Simulation summary

| compound | symmetry | method | volume [Å³ per atom] |
|---|---|---|---|
| Li7NbO6 | P1 | HSEsol | 8.7 |
| dicesium manganese tetrachloride (Cs2MnCl4) | I4/mmm, #139 | r2SCAN+U+rVV10 | 31.3 |
| HgCaO2 | R-3m, #166 | r2SCAN0 | 17.1 |
| InBrF2 | C2/m, #12 | HSE06+D3 | 20.7 |